* clean Si(100)-p(2×2) with buckled dimers, surface Si atom (bonded to 3 Si, and to C of the adsorbate; 0.4 Å below the adsorbate-free surface's top heavy atom) beside intact adsorbed acetic acid, coverage 0.85 per nm²: r²SCAN ΔSCF on r²SCAN+rVV10 geometries Si 2p3/2 core ionization energy (relative to the vacuum level of the surface with no adsorbate, calibrated using one experimental peak) 104.13 eV, binding energy offset of the silicon 2p3/2 photoemission peak from the substrate's own peak -0.11 eV, Si 2p3/2 BE shift from the substrate line (initial-state part only) -0.19 eV, final-state contribution to the Si 2p3/2 core-level shift relative to the substrate peak 0.08 eV